wurtzite InSb (space group P6₃mc), uniaxial strain ε = -2.4% along [0001]
functional: r²SCAN
average Poisson strain: 0.500 %

ScGaAl₂O₆ (space group P3̄m1), uniaxial strain ε = +3% along [0001]
functional: r²SCAN
average Poisson strain: -0.670 %

Ti5RuFe4 (space group P4/mmm), +0.8% uniaxial strain along [110]
functional: r²SCAN
average Poisson strain: -0.223 %

MgHg3S4 (space group R3m), -1% uniaxial strain along [1-100]
functional: HSE06
average Poisson strain: 0.356 %